Q: What does HISS give for a silicon vacancy near the interface of SiO<sub>2</sub> with the (001) surface of relaxed Si<sub>0.5</sub>Ge<sub>0.5</sub> (0.8 Å into the Si0.5Ge0.5 from interface 2, at a site bonded to 1 Ge + 2 O + 1 Si) (remark: one site in one model; shallow levels aren't counted; the defect moves or rebonds away from this site; includes a wider rearrangement of the stack)?
A: The stable defect charge at E<sub>F</sub> − E<sub>V</sub> = 0, with E<sub>V</sub> that of Si<sub>0.5</sub>Ge<sub>0.5</sub> is 1 e and the stable charge state at the CBM of Si<sub>0.5</sub>Ge<sub>0.5</sub> is -2 e.

Q: What does TASK give for V_Si near the interface of Si<sub>0.5</sub>Ge<sub>0.5</sub> grown pseudomorphically on Si(001) (3.4 Å deep in Si, measured from interface 1) (remark: one site in one model; shallow levels aren't counted; the defect moves or rebonds away from this site)?
A: The stable defect charge at E<sub>F</sub> − E<sub>V</sub> = 0, with E<sub>V</sub> that of Si<sub>0.5</sub>Ge<sub>0.5</sub> is 0.00 e and the stable charge state at the CBM of Si<sub>0.5</sub>Ge<sub>0.5</sub> is -2 e.